Crystal & System & Method & Remark & 2D stress along the armchair axis (positive if tensile) [N/m] & 2D stress along the zigzag axis (positive if tensile) [N/m] \\
\hline
SnS-structured monolayer GeSe & relaxed from an initially polar configuration at a biaxial strain of +2% & r2SCAN meta-GGA & not checked against measurements & 0.57 & 1.13 \\
ML SnS (SnS structure) & zigzag-direction strain of +2%, laterally clamped, geometry optimization from a polar state & DFT-LDA & not checked against measurements; the polar form has no barrier to reversal; another form is lower than the polar one & 0.36 & 0.85 \\